{"formula": "cubic diamond (C)", "case": "I_C defect, in the q = +1 charge state", "xc": "HSE06", "remark": "from a small supercell, whose images affect the defect strongly", "distance from I to C (the 3 nearest C) [Å]": 1.90, "distance from I to C (the 4th nearest C) [Å]": 1.97}